When tetragonal TiNi2Si2 (space group P4/nmm, No. 129) is calculated with MACE-MPA-0 (machine-learned potential), the Hill-averaged shear modulus GH is 55.75 GPa, the Hill-averaged Young's modulus is 149.2 GPa, the C11 is 185.2 GPa, the C12 is 138.9 GPa, the C13 is 125.6 GPa and the C33 is 237.6 GPa.
We ran GGA-PBEsol on Si_i× in tetragonal ZrNi5Si (space group P4/mmm, No. 123) (28-atom cell, from the pure elements) and found that its defect formation enthalpy ΔHf is -0.8 eV.